{"compound": "gas-phase dissociation SiEtF2⁻ → SiF2 + C2H5⁻", "method": "ωB97M-V//ωB97X-D3(BJ)", "remark": "not checked against measurements", "0 K dissociation energy [eV]": 3.42}
{"compound": "the gas-phase dissociation TeOCl⁻ → TeCl + O⁻", "method": "ωB97M-V//ωB97X-D3(BJ)", "remark": "not checked against measurements; a ground state's spin is unsure", "0 K dissociation energy [eV]": 4.22}
{"compound": "gas-phase dissociation BCl3(OMe2)⁺ → BCl3⁺ + Me2O", "method": "ωB97M-V//ωB97X-D3(BJ)", "remark": "not checked against measurements", "0 K dissociation energy [eV]": 2.12}
{"compound": "the gas-phase dissociation NEt2⁻ → CH3CH2NCH2 + CH3⁻", "system": "parent molecule: diethylaminyl radical", "method": "ωB97M-V//ωB97X-D3(BJ)", "remark": "not checked against measurements", "0 K dissociation energy [eV]": 1.64}
{"compound": "Br⁻ + NH2 dissociation channel of the weakly bound gas-phase adduct NH2Br⁻", "method": "ωB97M-V//ωB97X-D3(BJ)", "remark": "not checked against measurements", "0 K dissociation energy [eV]": 0.40}
{"compound": "gas-phase dissociation ZnEt(OtBu)⁻ → ZnEt⁻ + OtBu", "method": "ωB97M-V//ωB97X-D3(BJ)", "remark": "not checked against measurements; the ion is at best metastable", "0 K dissociation energy [eV]": 2.86}
{"compound": "gas-phase dissociation Sc(vinyl)Cl2⁺ (rearranged) → ScCl2 + C2H3⁺", "method": "ωB97M-V//ωB97X-D3(BJ)", "remark": "not checked against measurements; unsure, as CCSD(T) disagrees", "0 K dissociation energy [eV]": 2.86}
{"compound": "the gas-phase dissociation GeMe2(CF3)⁺ → GeMe2⁺ + CF3", "method": "ωB97M-V//ωB97X-D3(BJ)", "remark": "not checked against measurements", "0 K dissociation energy [eV]": 2.76}
{"compound": "gas-phase reaction RuF2Cl⁻ → RuFCl + F⁻", "method": "ωB97M-V//ωB97X-D3(BJ)", "remark": "not checked against measurements", "0 K dissociation energy [eV]": 3.21}
{"compound": "gas-phase dissociation GeMe3(Me-amd)⁺ → GeMe2(Me-amd) + CH3⁺", "system": "Me-amd: N,N'-dimethylacetamidinato", "method": "ωB97M-V//ωB97X-D3(BJ)", "remark": "not checked against measurements", "0 K dissociation energy [eV]": 5.96}
{"compound": "gas-phase bond cleavage of the AlI cation yielding Al + I⁺", "method": "ωB97M-V//ωB97X-D3(BJ)", "remark": "not checked against measurements", "0 K dissociation energy [eV]": 5.25}
{"compound": "the gas-phase dissociation NEtMe⁺ (rearranged) → NEt + CH3⁺", "system": "parent molecule: ethylmethylaminyl radical", "method": "ωB97M-V//ωB97X-D3(BJ)", "remark": "not checked against measurements", "0 K dissociation energy [eV]": 7.69}
{"compound": "gas-phase fragmentation of the MoO2Cl2⁻ anion to MoO2Cl⁻ and atomic chlorine", "method": "ωB97M-V//ωB97X-D3(BJ)", "remark": "not checked against measurements; a ground state's spin is unsure", "0 K dissociation energy [eV]": 4.32}
{"compound": "the gas-phase dissociation MoCl4(OiPr)⁻ → MoCl4⁻ + OiPr", "method": "ωB97M-V//ωB97X-D3(BJ)", "remark": "not checked against measurements", "0 K dissociation energy [eV]": 3.14}
{"compound": "gas-phase dissociation ZnCl(NEt2)⁻ → Zn(NEt2)⁻ + Cl", "method": "ωB97M-V//ωB97X-D3(BJ)", "remark": "not checked against measurements", "0 K dissociation energy [eV]": 3.76}
{"compound": "gas-phase dissociation CF3SF5⁻ → SF5CF2⁻ (as loosely held pieces) + F", "system": "parent molecule: trifluoromethylsulfur pentafluoride", "method": "ωB97M-V//ωB97X-D3(BJ)", "remark": "not checked against measurements", "0 K dissociation energy [eV]": 3.57}
{"compound": "gas-phase fragmentation of the IrF3⁻ anion to IrF2⁻ and atomic fluorine", "method": "ωB97M-V//ωB97X-D3(BJ)", "remark": "not checked against measurements; a ground state's spin is unsure", "0 K dissociation energy [eV]": 3.43}
{"compound": "gas-phase dissociation SnMe2(iPr)⁻ → SnMe2⁻ + iPr", "method": "ωB97M-V//ωB97X-D3(BJ)", "remark": "not checked against measurements", "0 K dissociation energy [eV]": 2.26}
{"compound": "gas-phase dissociation GeCl3(OSiMe3)⁺ → GeCl3⁺ + OSiMe3", "method": "ωB97M-V//ωB97X-D3(BJ)", "remark": "not checked against measurements", "0 K dissociation energy [eV]": 3.43}
{"compound": "gas-phase dissociation Ni(CO)2(NCMe)⁺ → Ni(CO)2 + MeCN⁺", "system": "NCMe: acetonitrile", "method": "ωB97M-V//ωB97X-D3(BJ)", "remark": "not checked against measurements; the double hybrid and the other functionals disagree", "0 K dissociation energy [eV]": 6.59}
{"compound": "gas-phase dissociation NHiPr⁺ (rearranged) → (CH3)2CNH⁺ + H", "system": "parent molecule: isopropylaminyl radical", "method": "ωB97M-V//ωB97X-D3(BJ)", "remark": "not checked against measurements", "0 K dissociation energy [eV]": 5.22}
{"compound": "gas-phase dissociation AlCl(SMe)⁻ → AlCl + SMe⁻", "method": "ωB97M-V//ωB97X-D3(BJ)", "remark": "not checked against measurements", "0 K dissociation energy [eV]": 1.98}
{"compound": "gas-phase dissociation Ni(CO)3(SMe2)⁺ → Ni(CO)2(SMe2)⁺ + CO", "method": "ωB97M-V//ωB97X-D3(BJ)", "remark": "not checked against measurements; far from the other functionals; the double hybrid and the other functionals disagree", "0 K dissociation energy [eV]": 0.69}
{"compound": "the gas-phase dissociation Mo(C6H6)2⁺ → Mo(C6H6) + C6H6⁺", "method": "ωB97M-V//ωB97X-D3(BJ)", "remark": "not checked against measurements", "0 K dissociation energy [eV]": 7.13}
{"compound": "gas-phase fragmentation of the MoO2HCl⁻ anion to MoO2Cl⁻ and atomic hydrogen", "method": "ωB97M-V//ωB97X-D3(BJ)", "remark": "not checked against measurements; a ground state's spin is unsure", "0 K dissociation energy [eV]": 2.94}
{"compound": "gas-phase dissociation SnH3(OMe)⁺ → SnH3⁺ + OCH3", "method": "ωB97M-V//ωB97X-D3(BJ)", "remark": "not checked against measurements", "0 K dissociation energy [eV]": 1.64}
{"compound": "gas-phase cleavage of the parent ion ZrCl4⁺ into the fragment ion ZrCl3⁺ and atomic Cl", "method": "ωB97M-V//ωB97X-D3(BJ)", "remark": "not checked against measurements", "0 K dissociation energy [eV]": 1.45}
{"compound": "gas-phase dissociation AlPhCl2⁺ → AlPhCl + Cl⁺", "method": "ωB97M-V//ωB97X-D3(BJ)", "remark": "not checked against measurements", "0 K dissociation energy [eV]": 9.07}
{"compound": "the gas-phase dissociation AlEtCl2⁻ → AlCl2⁻ + C2H5", "method": "ωB97M-V//ωB97X-D3(BJ)", "remark": "not checked against measurements", "0 K dissociation energy [eV]": 1.71}
{"compound": "gas-phase dissociation AlMe3(OH2)⁻ → AlMe2(OH2) + CH3⁻", "method": "ωB97M-V//ωB97X-D3(BJ)", "remark": "not checked against measurements; more diffuse functions might bind the anion more", "0 K dissociation energy [eV]": 3.83}
{"compound": "gas-phase cleavage of the parent ion CoCl2(AsH3)⁺ into the fragment ion CoCl(AsH3)⁺ and atomic Cl", "method": "ωB97M-V//ωB97X-D3(BJ)", "remark": "not checked against measurements; a ground state's spin is unsure", "0 K dissociation energy [eV]": 1.79}
{"compound": "gas-phase dissociation MoMeCl5⁻ → MoMeCl4 + Cl⁻", "method": "ωB97M-V//ωB97X-D3(BJ)", "remark": "not checked against measurements; far from the other functionals", "0 K dissociation energy [eV]": 1.99}